Computed values

HSE06 on r2SCAN geometries predicts that an O atom (bonded to 1 In, 1 Ga and 1 Zn; 3.94 Å from the defect) at an O vacancy holding two H (charge 0; as one H on metal and a hydroxyl; the missing O was bonded to 3 In; nearest metals In at 2.0 Å, In at 2.1 Å, In at 2.3 Å, Zn at 3.0 Å and Zn at 3.2 Å) in InGaZnO₄ in the amorphous phase (remark: such values missed their lab check; a learned potential made the glass; it may ionize in a larger cell; includes a lasting rearrangement of the glass) has a ¹⁷O QCC (C_Q) of 4.06 MHz.